First-principles data

Formula & Symmetry & System & Method & Drude plasma frequency [eV] \\
\hline
CrB-type ScSi & Cmcm, orthorhombic & wavelength: 190, thickness: 10 & r2SCAN, from the optical spectrum & 4.00 \\
Li$_2$CuSn$_2$ & I4$_1$/amd, tetragonal & - & r2SCAN+rVV10, from the optical spectrum & 5.17 \\
Cu$_5$Si$_2$ & Cmcm, orthorhombic & - & r2SCAN, from the optical spectrum & 7.63 \\
FePd5 & Cmmm & - & r2SCAN, from the optical spectrum & 5.45 \\
Ti$_6$CSe$_2$ & C2/m, monoclinic & - & r2SCAN, from the optical spectrum & 2.72 \\
HfCoGa$_5$ & P4/mmm, tetragonal & - & r2SCAN, from the optical spectrum & 5.30 \\
Y$_3$SnN & Pm-3m, cubic & - & r2SCAN, from the optical spectrum & 4.18 \\
Cr$_3$MnGa$_2$ & P4mm, tetragonal & - & r2SCAN, from the optical spectrum & 2.89 \\
LiMg$_3$Ga$_3$ & Cmcm, orthorhombic & wavelength: 633, thickness: 10 & r2SCAN, from the optical spectrum & 5.64 \\
Ca$_4$InO$_5$ & I4/m, tetragonal & - & r2SCAN+rVV10, from the optical spectrum & 2.24 \\
Hf$_5$Sn$_4$ & P6$_3$/mcm, hexagonal & - & r2SCAN, from the optical spectrum & 3.15 \\
Y$_3$Se$_4$ & R3m, rhombohedral & - & r2SCAN, from the optical spectrum & 2.58 \\
La$_3$Mn$_4$Sn$_4$ & Immm, orthorhombic & - & r2SCAN, from the optical spectrum & 1.51 \\
Ir$_2$HfSi & Pnma, orthorhombic & - & r2SCAN, from the optical spectrum & 2.81 \\
Ag$_2$BiCuSe$_4$ & I-4, tetragonal & - & r2SCAN, from the optical spectrum & 2.18 \\
SrCu2As2 & I4/mmm & - & r2SCAN+rVV10, from the optical spectrum & 3.86 \\